Crystal  Space group  Case  Theory  Surface energy σ [J/m^2]
(100) La$_{4}$OSn$_{2}$ surface  No. 139  film thickness 12.1 Å  PBEsol  0.93